DFT results

At the r2SCAN meta-GGA level, HfTa<sub>2</sub>MoC<sub>4</sub> (#160) (-1.5% uniaxial strain along [1-100]) shows a computed bandgap of 0.00 eV.